harmonic transition-state theory on RPBE//rev-vdW-DF2 gives the Ru(acac)3* → Ru(CH₃C(O)CHC(CH₂)O)(acac)2* + H* step on ruthenium (101̄5) bearing 4.1 adsorbed CH₃ per nm² (1.69 nm² cell, acac: acetylacetonate) (remark: any barrier to entering the layer is left out; may be too fast, as any rise to the separated fragments isn't counted) a log10 of the reaction probability per collision from the gas (300 °C, if the layer doesn't block it) of -36.9.